## F5K2NaOZr in I4mm
SevenNet-l3i5 (machine-learned potential) results
lowest zone-center optical phonon frequency (negative if imaginary): -69.82 cm⁻¹

## AlAs3In5Sb3 in P3m1
MACE-MPA-0 (machine-learned potential) results
lowest zone-center optical phonon frequency (negative if imaginary): 23.77 cm⁻¹

## CS14 in R-3m, pressure: 1.5 GPa
DFT-LDA results
lowest zone-center optical phonon frequency (negative if imaginary): 50.56 cm⁻¹

## MgLi2TiS4 in I-42m
DFT (PBEsol) results
lowest zone-center optical phonon frequency (negative if imaginary): 102.9 cm⁻¹
orientationally averaged electronic relative permittivity εr,∞: 4.824
direction-averaged n(0): 2.196
signed birefringence (nε − nω): -0.069

## As2Ba3Cr2O5Sc2 in I4/mmm
PET-OMat-S (machine-learned potential) results
lowest zone-center optical phonon frequency (negative if imaginary): 51.51 cm⁻¹

## β-indium monoselenide
SevenNet-l3i5+D3(BJ) (machine-learned potential) results
lowest zone-center optical phonon frequency (negative if imaginary): 16.91 cm⁻¹

## Ta4FeZn in P4/mmm
MACE-MPA-0 (machine-learned potential) results
lowest zone-center optical phonon frequency (negative if imaginary): 42.31 cm⁻¹

## UIr2 in Fd-3m
DFT (PBEsol) results
lowest zone-center optical phonon frequency (negative if imaginary): -40.18 cm⁻¹

## IrMnNiV in Pmmm
r2SCAN+rVV10 results
remark: doubtful
lowest zone-center optical phonon frequency (negative if imaginary): 160.6 cm⁻¹

## ZrTl2Ga in I4/mmm
PET-OMat-S (machine-learned potential) results
lowest zone-center optical phonon frequency (negative if imaginary): 47.57 cm⁻¹

## UIrGa5 in P4/mmm, +1.5% uniaxial strain along [100], other dimensions held
DFT (PBEsol) results
lowest zone-center optical phonon frequency (negative if imaginary): 99.15 cm⁻¹

## GeO8Pb2Zn2 in C2/m
MACE-MPA-0+D3(BJ) (machine-learned potential) results
lowest zone-center optical phonon frequency (negative if imaginary): 59.58 cm⁻¹

## AuCuPd4Sn2 in Pmmm, (001) in-plane biaxial strain of -4.5%
r2SCAN meta-GGA results
lowest zone-center optical phonon frequency (negative if imaginary): 46.35 cm⁻¹

## Cl6GaY in R-3
DFT (PBEsol) results
lowest zone-center optical phonon frequency (negative if imaginary): 82.92 cm⁻¹
orientationally averaged electronic relative permittivity εr,∞: 3.866
direction-averaged n(0): 1.966
signed birefringence (nε − nω): 0.039

## WZ indium phosphide
DFT (PBEsol) results
lowest zone-center optical phonon frequency (negative if imaginary): 52.01 cm⁻¹

## Cs2ZnI4 in P21/m
DFT (PBEsol) results
lowest zone-center optical phonon frequency (negative if imaginary): 15.00 cm⁻¹

## Mg3BN3 (magnesium boron nitride) in P4/mmm, (100) in-plane biaxial strain of +1.5%
DFT (PBEsol) results
lowest zone-center optical phonon frequency (negative if imaginary): 143.7 cm⁻¹

## C3Ta2TiV in R3m
PET-OMat-S (machine-learned potential) results
lowest zone-center optical phonon frequency (negative if imaginary): 84.78 cm⁻¹

## Al3As2Ga3Sb4 in P3m1
DFT (PBEsol) results
lowest zone-center optical phonon frequency (negative if imaginary): 30.62 cm⁻¹

## AuO2Sb in P63/mmc
optPBE-vdW results
lowest zone-center optical phonon frequency (negative if imaginary): -119.3 cm⁻¹

## In3GaP4 in Amm2, +2.25% biaxial strain in the (001) plane, other dimensions held
r2SCAN meta-GGA results
lowest zone-center optical phonon frequency (negative if imaginary): 58.57 cm⁻¹

## C10H4Cl4N2O2 in C2/c, pressure: 1.5 GPa
rVV10 results
lowest zone-center optical phonon frequency (negative if imaginary): 26.18 cm⁻¹

## Al4Fe7Ga in P-3m1
MACE-MPA-0 (machine-learned potential) results
lowest zone-center optical phonon frequency (negative if imaginary): 96.31 cm⁻¹

## MgPbSeTe in Pmm2
PET-MAD-S 1.6 (machine-learned potential) results
lowest zone-center optical phonon frequency (negative if imaginary): 52.76 cm⁻¹